First-principles data

| Crystal | Space group | Method | Linear absorption coefficient (direct transitions, 589 nm) [per μm] | Maximum theoretical PV efficiency for a 0.5-micrometer-thick absorber (direct absorption only) [%] |
|---|---|---|---|---|
| ordered Hg0.75Zn0.25S | P-43m | r2SCAN+rVV10 shifted to the HSE06 gap | 8.7 | 31.2 |
| MgTiRhGa | F-43m | r2SCAN shifted to the HSE06 gap | 50 | 13.6 |
| KAg3TiS4 | P-43m | r2SCAN+rVV10 shifted to the HSE06 gap | 0.00 | 3.2 |
| Cs2CuSbCl6 | Fm-3m | r2SCAN+rVV10 shifted to the HSE06 gap | 0.00 | 3.4 |
| MgZrRhIn | F-43m | r2SCAN shifted to the HSE06 gap | 61 | 10.3 |
| ordered BaHf0.5Zr0.5Se3 | Fm-3m | r2SCAN+rVV10 shifted to the HSE06 gap | 19 | 16.7 |
| cubic antiperovskite Ca3BiN | - | r2SCAN shifted to the HSE06 gap with spin–orbit coupling | 12 | 22.9 |
| SrGeO3 | Pm-3m | r2SCAN shifted to the HSE06 gap | 0.00 | 5.4 |